With PBEsol+SOC, we obtain for VAu in Pm-3m a net moment of 1.18 μB/atom. With TM, we obtain for Mo5Ni6Al in Immm (remark: doubtful: it includes the strain energy of another functional's geometry) an energy of formation of -0.04 eV/atom. With HSE06+D3, we obtain for C6H18SSi2 in C2/c (at 2 GPa) a calculated smallest direct gap of 6.445 eV. Calculations on SrCuF4 in #88 with SOGGA yield a largest spin moment on one atom of 0.702 μB. Calculations on TaCu in P4/nmm with WC yield a density of states within about 0.2 eV of the Fermi level of 0.769 states/eV per atom and a mean Fermi velocity of 4.515 10⁵ m/s. With r²SCAN+D3(BJ), we obtain for SnGe2SSe5 in #8 a volume of 23.6 Å³/atom. Calculations on MnFe3Te4 in #111 with LDA yield a volume of 21.0 Å³/atom. Calculations on C7H8Cl2O4 in #5 (at p = 4 GPa) with r²SCAN+D3(BJ)-ATM yield a calculated smallest direct gap of 3.938 eV. Calculations on LaIr2Zn2 in #139 with HSE (remark: without LO-TO splitting) yield a top optical phonon of 241 cm-1. With HSE, we obtain for Cu4ZnCdSi2S4Se4 in #1 a calculated band gap of 1.97 eV. With HSE, we obtain for Ca2Al3Ga5 in #38 (remark: doubtful: it includes the strain energy of another functional's geometry) an energy of formation of -0.31 eV/atom. Calculations on Ag2In2S3Te in C2 with AM05 yield a mean electron mass of 0.07 m_e. With GGA-PBEsol, we obtain for SrO2 in #62 (under biaxial strain of +1.6% in the (001) plane) a reflectance at 589 nm of 8.000 %, a refractive index at 589 nm of 1.789, an extinction coefficient at 589 nm of 0.000, a refractive index at 193 nm of 2.126 and an extinction coefficient at 193 nm of 0.255. Calculations on Mg3Sn4GeO8 in #6 (at p = 1.5 GPa) with rev-vdW-DF2 yield a lattice constant a of 6.215 Å, a lattice constant b of 3.371 Å, a lattice constant c of 11.96 Å, a density of 4.965 g/cm³, a mean distance to the nearest neighbour of 2.034 Å and a shortest distance from Mg to its first shell of neighbours of 1.930 Å. With GGA-PBEsol, we obtain for HgZn3S4 in #156 (under biaxial strain of -2% in the (0001) plane) (remark: doubtful) a mean electronic relative permittivity of 7.111 and a long-wavelength refractive index (mean over directions) of 2.667. Calculations on NbMo3S2Se6 in P-6m2 with LDA yield a density of states within about 0.4 eV of the Fermi level of 0.211 states/eV per atom.